First-principles data

formula	symmetry	case	theory	remark	result
tetragonal NbTaNa$_2$O$_6$	P4/mmm	-4.5% equibiaxial strain in (001)	PET-OMat-S (machine-learned potential)	-	strain energy 86.21 meV/atom; average in-plane stress (tensile positive) -26.81 GPa
PtNi3Si4	Pm	+2.4% biaxial strain in the (010) plane, other dimensions held	DFT (PBE)	doubtful	strain energy 15.86 meV/atom
trigonal Pb$_3$S$_2$Se	P$\bar{3}$m1	-3% equibiaxial strain in (0001)	DFT (PBEsol)	-	strain energy 12.45 meV/atom; average in-plane stress (tensile positive) -2.498 GPa
tetragonal Hf$_2$SrBaO$_6$	P4/mmm	uniaxial ε_[001] = +2%, ε$_⊥$ = 0	DFT (PBEsol)	-	strain energy 5.535 meV/atom; axial stress under uniaxial loading (tensile positive) 6.367 GPa
MoSe$_2$	-	free-standing 2D crystal, uniaxial strain of +2.4% in the sheet plane, transverse to the shortest primitive vector	GFN1-xTB (tight binding)	-	strain energy 4.103 meV/atom; uniaxial stress as force per unit width (positive for tension) 1.633 N/m
cubic K2SiF6	Fm-3m	+1.5% uniaxial strain along [111]	DFT-LDA	-	strain energy 0.194 meV/atom; axial stress under uniaxial loading (tensile positive) 0.566 GPa
cubic KNaSbNbO$_6$	F$\bar{4}$3m	under biaxial strain of +3% in the (110) plane, other dimensions fixed	PET-OMAD-S (machine-learned potential)	-	strain energy 26.14 meV/atom; average in-plane stress (tensile positive) 10.45 GPa
monoclinic ordered In$_{0.25}$Ga$_{0.75}$N	Cm	+1.5% equibiaxial strain in (100)	GFN1-xTB (tight binding)	-	strain energy 3.553 meV/atom; average in-plane stress (tensile positive) 2.660 GPa